Task: estimate the PET-OMat-S (machine-learned potential) result for the (010) surface of Fe5PtPdNi3 (Amm2) (5.4 Å film).
Answer: surface formation energy 2.26 J m⁻²

Q: What does CHGNet 0.3.0 (machine-learned potential) give for the (110) surface of MgCN2 (I-42d) (6.3 Å film)?
A: The surface formation energy is 0.26 J m⁻².

Q: What does PBEsol give for the Bi₃TiBa (10-10) surface (#194) (13.0 Å film)?
A: The surface formation energy is 0.33 J m⁻².

Q: What does PET-MAD-S 1.6 (machine-learned potential) give for the TlLi₂AsS₄ (100) surface (#121) (9.9 Å film)?
A: The surface formation energy is 0.27 J m⁻².